O-deficient site (V_O) with added F close to the a-SiO2/a-InGaZnO4 interface, 1.6 Å into the a-SiO2 from interface 1; HSE06 (remark: one site in one model); M_tot (spin) for charge state +1: 0.00 Bohr magnetons; d_min of the F atom (bond to Si, q = +1): 1.582 Å; intrinsic atomic orbital (IAO) partial charge of F in charge state +1: -0.53 e
defect complex V_O + 2 H near the heterointerface of an amorphous Al2O3 film on amorphous SiO2, 1.2 Å into the a-Al2O3 from interface 1; HSE06 (remark: one site in one model; the passivant doesn't stay bonded at the defect); M_tot (spin) for charge state +4: 0.00 Bohr magnetons
near-interface H interstitial in nitrided SiO2/4H-SiC on the polar faces, 1.0 Å into the 4H-SiC from interface 1, the Si face, (0001), of 4H-SiC against nitrided SiO2, bonded to 1 C + 1 Si at charge +1, bonded to 2 Si at charge -1; HSE06 (remark: one site in one model); M_tot (spin) for charge state 0: 1 Bohr magnetons; d_min of the H atom (bond to C, q = 0): 1.097 Å; intrinsic atomic orbital (IAO) partial charge of H in charge state 0: 0.14 e; peak single-atom spin from Hirshfeld population analysis, on Si, in the 0 charge state: 0.41 Bohr magnetons
V_O–H complex near the a-Al2O3/bixbyite In2O3(001) interface, 0.1 Å into the a-Al2O3 from interface 1; HSE06 (remark: one site in one model; the passivant doesn't stay bonded at the defect); M_tot (spin) for charge state +2: 1 Bohr magnetons; d_min of the H atom (bond to O, q = +2): 0.986 Å; intrinsic atomic orbital (IAO) partial charge of H in charge state +2: 0.38 e; peak single-atom spin from Hirshfeld population analysis, on In, in the +2 charge state: 0.29 Bohr magnetons